Calculated properties

crystal; space group; method; result
EuSiTeO6; P312, #149; r²SCAN; "states at the Fermi level per eV per atom of its element (Eu 5d) 0.003; states at the Fermi level per eV per atom of its element (Eu 4f) 3.34; states at the Fermi level per eV per atom of its element (Si 3p) 0.001; states at the Fermi level per eV per atom of its element (Te 5s) 0.044; states at the Fermi level per eV per atom of its element (Te 5p) 0.002; states at the Fermi level per eV per atom of its element (O 2p) 0.016"
SmPd2Ga; Pnma; r²SCAN; "width of hyperbolic range 0.00 eV; mean interband ε2 from 800 to 2500 nm 34"
Ca2Ag3GaSn4; P-4m2, #115; r²SCAN; "interband ε2 (0.5 eV) 32; interband ε2 (0.75 eV) 22; interband ε2 (1 eV) 22; interband ε2 (1.25 eV) 19; interband ε2 (1.5 eV) 24; interband ε2 (2 eV) 21"
C18H14Br4N2O6; P-1, #2; r²SCAN+rVV10; theoretical band gap 2.2 eV
Mg3In4Sn; C2/m, #12; r²SCAN; "colour CIELAB (L*) 92; colour CIELAB (a*) 1; colour CIELAB (b*) 3; colour CIELAB (C*) 4"
Cs3U2NpS9; P-3m1, #164; r²SCAN+rVV10; "hole mass (in the ab plane) 0.94 m_e; hole mass (along c) 3.4 m_e"
PbCd3(CO3)4; R32, #155; r²SCAN shifted to the HSE06 gap with spin–orbit coupling; "refractive index at long wavelengths 1.79; electronic permittivity 3.22; refractive index at 589 nm 1.82; birefringence at long wavelengths 0.187; birefringence at 589 nm 0.201; Abbe number 38"
La6InSe5; C2/m, #12; r²SCAN+rVV10; "mean Bader basin volume (La) 24.0 Å³; mean Bader basin volume (In) 40.7 Å³; mean Bader basin volume (Se) 33.5 Å³"